DFT results

Crystal	Space group	Functional	Volume [Å³/atom]
TiMnV₄Mo₂	Pmmn, No. 59	r2SCAN meta-GGA	13.9
Ge₄SSeTe₂	Fmm2, No. 42	DFT (PBEsol)	23.9